PBEsol run on YSi2, slab cut parallel to the (110) plane, about 8 Å thick, with Lu for the outermost Y finished: DOS near EF (about ±0.2 eV) = 0.450 states/eV per atom
PBEsol+DMFT run on TiFeP (#189) finished: largest long-lived d-shell local moment in the paramagnetic state = 0.400 μ_B, max. instantaneous d moment = 1.738 μ_B
r2SCAN run on TiRu2RhAl2 (#99) finished: lattice constant a = 3.028 Å, length of lattice vector c = 8.967 Å, ρ = 8.220 g/cm3, average nearest-neighbor distance = 2.585 Å, avg. distance from Ti to its 14 NNs = 2.801 Å
HSEsol run on Zn2Ga (#139), neutral N at an interstitial site, 27-atom cell finished: DOS near EF (about ±0.4 eV) = 0.221 states/eV per atom
r2SCAN run on RbLiO (#62) finished: E_form = -1.5 eV/atom
r2SCAN run on Ca2AsH (#63), neutral H vacancy, 32-atom cell finished: computed largest eigenvalue gap in the neighborhood of the Fermi level = 0.552 eV, computed highest occupied to lowest unoccupied eigenvalue gap = 0.552 eV
HSE06 run on Ca4MgTe5 (#166), neutral Te vacancy (site 1 of 3), 30-atom cell finished: computed largest eigenvalue gap in the neighborhood of the Fermi level = 1.357 eV, computed highest occupied to lowest unoccupied eigenvalue gap = 0.949 eV
HSE06 run on CoPtCuAl5 (P4mm), (110) surface, 4.0 Å film finished: computed band gap = 0.0 eV